* La₃Pt₂Zn₄ (#12), neutral V_Zn (next to 1 Pt and 2 Zn), 27 atoms per supercell, pure elements as reference: HSE06 (remark: doubtful: it includes the strain energy of another functional's geometry) formation energy 1.00 eV
* Cu₃AuAg₂Zn₈ (#6): SG4 near-Fermi-level density of states (DOS, window half-width ≈ 0.4 eV) 0.245 states/eV per atom